DFT results

rSCAN gives Sn2ZrTiO6 (space group R3m) a calculated energy band gap of 2.26 eV. DFT (PBEsol) predicts that tetragonal K1 La1 Se6 Sn2 (space group No. 123) has a calculated energy band gap of 0.00 eV. HSE06@PBE gives rhombohedral Al2 La1 O6 Y1 (space group No. 155) (-0.8% biaxial strain in the (0001) plane) a calculated energy band gap of 6.60 eV. DFT (PBEsol) predicts that rhombohedral Ag1 Cr1 S2 (space group No. 166) has a calculated energy band gap of 0.61 eV. DFT (PBE) gives orthorhombic O6 Si2 Ti1 (space group No. 21) a calculated energy band gap of 4.23 eV. GW (G0W0 from PBEsol) gives hexagonal ordered Ge0.75Si0.25 (space group No. 187) a calculated energy band gap of 0.74 eV. DFT (PBE) predicts that monoclinic C1 O4 Si1 (space group No. 5) has a calculated energy band gap of 4.67 eV. HSE06 hybrid DFT gives hexagonal Ga1 N6 Sc5 (space group No. 187) (+1.5% uniaxial strain along [0001]) a calculated energy band gap of 2.09 eV. GW (G0W0 from PBE) predicts that W2SeTe3 (space group P3m1) has a calculated energy band gap of 1.01 eV. B3LYP gives wurtzite ZnO (space group No. 186) a calculated energy band gap of 2.88 eV. Experimentally, it has a band gap of 3.2 eV (bulk). HSEsol gives Sb2TeSe (space group P3m1) (+2% biaxial strain in the (0001) plane, other dimensions held) (remark: doubtful: the step to a band edge, which was taken from another method's bands, may not hold here) a calculated energy band gap of 0.19 eV. DFT (PBE) predicts that CaCO3 (space group R3m) has a calculated energy band gap of 4.22 eV. HSE06@PBE predicts that α-WO3 (space group No. 129) (-1.5% biaxial strain in the (001) plane) has a calculated energy band gap of 2.23 eV. Experimentally, unstrained WO3 (monoclinic, P21/c) has a band gap of 2.8 eV. DFT (PBEsol) predicts that EuPbSeTe (space group R3m) (-1.5% biaxial strain in the (0001) plane) (remark: doubtful: the gap is so narrow that the bands may be crossed or inverted) has a calculated energy band gap of 0.13 eV. DFT (PBE) predicts that orthorhombic C5 N1 Nb8 (space group No. 65) (-1% biaxial strain in the (010) plane) has a calculated energy band gap of 0.00 eV. r2SCAN+D4 predicts that hexagonal ordered InGa0.5Al0.5O3 (space group No. 187) (+3% uniaxial strain along [0001]) has a calculated energy band gap of 2.13 eV.